r2SCAN+rVV10 run on SiO₂(101) (α-cristobalite, 4.9 single silanols/nm²), band of the O-H stretch of weakly hydrogen-bonded OH bonded to Si (the higher in wavenumber of 2 such; 3 modes per cell) at the reacting site before the step O-H* + HfBr4 → O-HfBr3* + HBr, 1.6 nm² surface cell (remark: not checked against measurements) finished: infrared intensity (per cell, field normal to the surface) = 13 km/mol